When a neutral B vacancy (site 3 of 3) in hP12-WB2 [P63/mmc] (48-atom cell) is calculated with r2SCAN+rVV10, the density of states within about 0.4 eV of the Fermi level is 0.267 states/eV per atom.